First-principles data

Crystal  Space group  System  Method  Remark  Result  measured
BaSrZrTiO6  F-43m  -  PBE  -  GH 92.83 GPa; E_Hill 233.0 GPa; maximum zone-centre phonon frequency ω_max of the modelled cell 779.5 cm⁻¹; isotropic Poisson ratio (VRH) 0.255; polycrystalline longitudinal sound velocity 7.109 km/s; vt (polycrystal) 4.077 km/s  -
WMoSe₄  #187  Sb_{Mo}, +2.4% biaxial strain in the (0001) plane, 1/4 doping  LDA  doubtful: the moment doesn't fit the electron count, so bands are partly filled on this k-mesh  net spin magnetic moment per cell 0.592 μ_B; largest atomic spin magnetic moment 0.153 μ_B  -
MnFe2Pd2Ni7  Pm  -  SevenNet-l3i5 (machine-learned potential)  -  formation energy from the elements -0.06 eV atom⁻¹  -
Hf₃CN₂  #182  (101̄0) facet, 4.7 Å slab  PBEsol  -  vacuum work function 3.85 eV  -
rutile TiO₂  #136  (100) facet, 11.5 Å slab  PBEsol  -  electron affinity 5.57 eV  TiO2 (rutile, P42/mnm): electron affinity = 4 eV (single crystal, vacuum-reduced n-type, derived using Au work function 4.9 eV, Au Schottky barrier height)
Ti₂AgCu  #99  (110) facet, 6.7 Å slab  LDA  -  vacuum work function 4.50 eV  -
InAlO₃  #194  (101̄0) facet, 11.3 Å slab  PBEsol  -  computed direct band gap 1.450 eV  -
wurtzite BN  -  S_{N}, 1-in-36 replacement  PBE  doubtful: the moment doesn't fit the electron count, so bands are partly filled on this k-mesh  net spin magnetic moment per cell 0.778 μ_B; largest atomic spin magnetic moment 0.037 μ_B  -